DFT results

amorphous GaSnO_x with Ga/Sn = 1/1 (atomic ratio) was studied in r2SCAN (remark: a learned potential made the glass), where its average length of Sn-O bonds equals 2.081 Å.